DFT results

Within DFT (PBEsol), the 8-formula-unit SrTiO3 perovskite supercell with 2 La substituted for Sr and 2 Al for Ti (one quasi-random cell, stress-free, space group Cm, pseudocubic axes a ≤ b ≤ c, single domain at 0 K and fixed strain) (remark: the same calculation in r2SCAN+rVV10 missed its lab check; functionals disagree on whether it's polar; the cell is polar, so this may be a frozen ferroelectric's response; omits the quantum motion that keeps real SrTiO3 non-polar) is found to have a mean static dielectric constant ε0 of 191, a zero-frequency relative permittivity along a of 298, a static permittivity in the b direction of 138 and a static εr along c of 138.

the tetragonal (P42/nmc) phase of Hf0.25Zr0.75O2 doped with Sr on 3.12% of cation sites, with 1.56% of the O sites vacant for charge compensation (zero stress, one Zr24Hf7SrO63 special quasirandom structure (SQS)) was studied in DFT (LDA) (remark: the same calculation in r2SCAN+rVV10 missed its lab check), where its one third of the trace of the static dielectric tensor at fixed strain equals 39.0, its smallest eigenvalue of the static εr tensor at zero strain change equals 31.5, its ε2^S (static, ε1^S ≤ ε2^S ≤ ε3^S, principal values) equals 37.0 and its largest principal static dielectric constant at fixed strain equals 48.4.

HfO2 with the monoclinic P21/c structure and 6.25% cationic substitution by Si (epitaxial constraint: polar phase (111), biaxial strain -3%, orientation of lowest energy for this phase, 1 SQS, Hf30Si2O64) was studied in DFT (LDA) (remark: not checked against measurements; the monoclinic phase is strongly distorted), where its one third of the trace of the static dielectric tensor at fixed strain equals 19.6, its static relative permittivity perpendicular to the film, strain fixed, long axis ~55° and twofold axis ~55° from the normal, normal in its acute angle equals 18.5, its ε∞ (mean) equals 4.91, its smallest eigenvalue of the static εr tensor at zero strain change equals 15.3, its ε2^S (static, ε1^S ≤ ε2^S ≤ ε3^S, principal values) equals 19.1 and its largest principal static dielectric constant at fixed strain equals 24.6.

the tetragonal (P42/nmc) phase of ZrO2 doped with Sr on 3.12% of cation sites, with 1.56% of the O sites vacant for charge compensation (epitaxial constraint: polar phase (111), biaxial strain -2%, orientation of lowest energy for this phase, 1 SQS, Zr31SrO63) was studied in DFT (PBEsol) (remark: the same calculation in r2SCAN+rVV10 missed its lab check; the tetragonal cell is distorted, and is tetragonal only on average), where its one third of the trace of the static dielectric tensor at fixed strain equals 37.5, its zero-frequency out-of-plane permittivity, strain-clamped, with the fourfold axis roughly 55° from the film normal equals 39.2, its smallest eigenvalue of the static εr tensor at zero strain change equals 21.9, its ε2^S (static, ε1^S ≤ ε2^S ≤ ε3^S, principal values) equals 43.9 and its largest principal static dielectric constant at fixed strain equals 46.8.

yttrium-doped HfO2, monoclinic P21/c polymorph, 12.5% cation-site substitution, 3.12% of O sites vacant as compensation (zero stress, one Hf28Y4O62 special quasirandom structure (SQS)) was studied in DFT (PBEsol), where its one third of the trace of the static dielectric tensor at fixed strain equals 18.0, its smallest eigenvalue of the static εr tensor at zero strain change equals 15.5, its ε2^S (static, ε1^S ≤ ε2^S ≤ ε3^S, principal values) equals 18.3 and its largest principal static dielectric constant at fixed strain equals 20.0.

the polar Pca2₁ phase of ZrO2 with 18.8 cat.% Al and compensating vacancies on 4.69% of O sites (zero stress, one Zr26Al6O61 special quasirandom structure (SQS)) was studied in DFT (PBEsol) (remark: the polar phase is strongly distorted), where its one third of the trace of the static dielectric tensor at fixed strain equals 28.4, its static dielectric constant along the long a axis at fixed strain equals 21.3, its κ along b (static, fixed strain) equals 28.5 and its κ along the polar axis c (static, fixed strain) equals 35.5.

Within r²SCAN+rVV10, cadmium-doped Hf0.5Zr0.5O2, monoclinic P21/c polymorph, 9.38% cation-site substitution, 4.69% of O sites vacant as compensation (zero stress, one Zr15Hf14Cd3O61 special quasirandom structure (SQS)) is found to have a one third of the trace of the static dielectric tensor at fixed strain of 18.7, a smallest eigenvalue of the static εr tensor at zero strain change of 16.4, an ε2^S (static, ε1^S ≤ ε2^S ≤ ε3^S, principal values) of 19.2 and a largest principal static dielectric constant at fixed strain of 20.4.

Hf0.5Zr0.5O2 with the monoclinic P21/c structure and 6.25% cationic substitution by Sn (epitaxial constraint: polar phase (001), biaxial strain 0%, orientation of lowest energy for this phase, 1 SQS, Hf15Zr15Sn2O64) was studied in DFT (LDA) (remark: not checked against measurements), where its one third of the trace of the static dielectric tensor at fixed strain equals 18.3, its static permittivity normal to the film at fixed strain, with its long axis along the film's normal and its twofold axis in the film's plane equals 15.2, its ε∞ (mean) equals 5.16, its smallest eigenvalue of the static εr tensor at zero strain change equals 15.0, its ε2^S (static, ε1^S ≤ ε2^S ≤ ε3^S, principal values) equals 19.4 and its largest principal static dielectric constant at fixed strain equals 20.5.

anatase TiO2 co-doped with 1 Sr on Ti and 2 F on O sites per 8 formula units (lowest-energy config. found, stress = 0, SG P-42m, ideal anatase axes, a ≤ b, single domain, const. strain, T = 0 K) was studied in DFT (LDA) (remark: the same calculation in r2SCAN+rVV10 missed its lab check), where its mean static dielectric constant ε0 equals 33.5, its zero-frequency relative permittivity along a equals 39.8, its static permittivity in the b direction equals 39.8 and its static εr along c equals 20.9.

Within DFT (r2SCAN), tetragonal Hf0.5Zr0.5O2 (P42/nmc) (epitaxial constraint: polar phase (001), biaxial strain -3%, orientation of lowest energy for this phase, 1 SQS, Hf16Zr16O64) (remark: the same calculation in r2SCAN+rVV10 missed its lab check) is found to have a one third of the trace of the static dielectric tensor at fixed strain of 52.3, a static ε33^S/ε0 (axis 3 along both the film normal and the fourfold axis) of 17.1, a smallest eigenvalue of the static εr tensor at zero strain change of 17.1, an ε2^S (static, ε1^S ≤ ε2^S ≤ ε3^S, principal values) of 60.5 and a largest principal static dielectric constant at fixed strain of 79.4.

the polar Pca2₁ phase of HfO2 with 6.25 cat.% Er and compensating vacancies on 1.56% of O sites ((001) growth plane, -2% biaxial strain, disorder represented by a single quasi-random Hf30Er2O63 supercell) was studied in DFT (r2SCAN) (remark: not checked against measurements), where its one third of the trace of the static dielectric tensor at fixed strain equals 20.1, its κ along the surface normal of the film (static, fixed strain) equals 21.7, its ε∞ (mean) equals 4.67, its static dielectric constant along the long a axis at fixed strain equals 17.8, its κ along b (static, fixed strain) equals 20.8 and its κ along the polar axis c (static, fixed strain) equals 21.7.

the tetragonal (P42/nmc) phase of Hf0.5Zr0.5O2 doped with Al on 12.5% of cation sites, with 3.12% of the O sites vacant for charge compensation (epitaxial constraint: polar phase (001), biaxial strain -2%, orientation of lowest energy for this phase, 1 SQS, Hf14Zr14Al4O62) was studied in r²SCAN+rVV10 (remark: this method missed its lab check; the tetragonal cell is distorted, and is tetragonal only on average), where its one third of the trace of the static dielectric tensor at fixed strain equals 26.1, its static ε33^S/ε0 (axis 3 along both the film normal and the fourfold axis) equals 21.3, its smallest eigenvalue of the static εr tensor at zero strain change equals 20.5, its ε2^S (static, ε1^S ≤ ε2^S ≤ ε3^S, principal values) equals 26.2 and its largest principal static dielectric constant at fixed strain equals 31.6.

monoclinic P21/c Hf0.5Zr0.5O2 co-doped with Y (12.5%) and W (6.25%) on the cation sublattice (zero stress, one Hf13Zr13Y4W2O64 special quasirandom structure (SQS)) was studied in DFT (PBEsol), where its one third of the trace of the static dielectric tensor at fixed strain equals 20.6, its smallest eigenvalue of the static εr tensor at zero strain change equals 16.5, its ε2^S (static, ε1^S ≤ ε2^S ≤ ε3^S, principal values) equals 21.5 and its largest principal static dielectric constant at fixed strain equals 23.7.

the polar Pca2₁ phase of Hf0.5Zr0.5O2 with 6.25 cat.% Sc and compensating vacancies on 1.56% of O sites (zero stress, one Hf15Zr15Sc2O63 special quasirandom structure (SQS)) was studied in DFT (r2SCAN), where its one third of the trace of the static dielectric tensor at fixed strain equals 23.4, its static dielectric constant along the long a axis at fixed strain equals 20.3, its κ along b (static, fixed strain) equals 24.8 and its κ along the polar axis c (static, fixed strain) equals 25.1.

monoclinic (P21/c) Hf0.5Zr0.5O2 with Sc on 3.12% of the cation sites and Ta on 3.12% of the cation sites (stress-free, one quasi-random Hf15Zr15ScTaO64 cell) was studied in DFT (LDA), where its one third of the trace of the static dielectric tensor at fixed strain equals 18.7, its smallest eigenvalue of the static εr tensor at zero strain change equals 15.2, its ε2^S (static, ε1^S ≤ ε2^S ≤ ε3^S, principal values) equals 19.4 and its largest principal static dielectric constant at fixed strain equals 21.4.

Within r²SCAN+rVV10, the polar Pca2₁ phase of HfO2 with 6.25 cat.% Sc and compensating vacancies on 1.56% of O sites ((111) growth plane, -3% biaxial strain, disorder represented by a single quasi-random Hf30Sc2O63 supercell) (remark: not checked against measurements) is found to have a one third of the trace of the static dielectric tensor at fixed strain of 19.7, a κ along the surface normal of the film (static, fixed strain) of 21.1, an ε∞ (mean) of 4.72, a static dielectric constant along the long a axis at fixed strain of 17.4, a κ along b (static, fixed strain) of 20.3 and a κ along the polar axis c (static, fixed strain) of 21.4.